First-principles data

- H2 adsorbed on chlorinated rutile TiO2(110), with 2.6 terminal Cl and 2.6 bridging Cl per nm², coverage 0.87 per nm², intact: rev-vdW-DF2//r2SCAN+rVV10 (remark: not checked against measurements; depends on the slab's thickness) ΔE$_{ads}$ (negative means binding) -0.16 eV
- thermal ALD of Mo on Mo(110) using Mo(N(CH$_{3}$)$_{2}$)4 and N$_{2}$O, doses: 10 Pa for 2 s then 100 Pa for 10 s, with 5 s purges: a mean-field microkinetic model on r2SCAN+rVV10//rev-vdW-DF2 (worse than guessing on published processes) (remark: this model missed its lab check; the model has no sink for the precursor's carbon, so any that stays limits growth; saturation is unsure, as dense layers rebuild the surface; no growth of Mo, with solid MoO2 favoured; that may be false, as this functional puts deposition too far uphill) net growth per cycle (GPC) of Mo at 100 °C 0.00 atoms/nm², net growth per cycle (GPC) of Mo at 200 °C 0.00 atoms/nm², net growth per cycle (GPC) of Mo at 300 °C 0.00 atoms/nm², net growth per cycle (GPC) of Mo at 400 °C 0.00 atoms/nm²